compound, space group, method, interband part of Im ε(ω) at a photon energy of 0.5 eV, interband part of Im ε(ω) at a photon energy of 0.75 eV, interband part of Im ε(ω) at a photon energy of 1 eV, interband part of Im ε(ω) at a photon energy of 1.25 eV, interband part of Im ε(ω) at a photon energy of 1.5 eV, interband part of Im ε(ω) at a photon energy of 2 eV
tetragonal Ba2Au4Ga3Sn, "P-4m2, tetragonal", r²SCAN, 61, 49, 32, 28, 25, 20
CaRhGe2, Cmcm, r²SCAN, 39, 35, 29, 19, 15, 9.5